Computed values

monoclinic ordered VBr0.5Cl1.5 (C2/m) by r2SCAN+U+rVV10 -> formation energy -1.5 eV/atom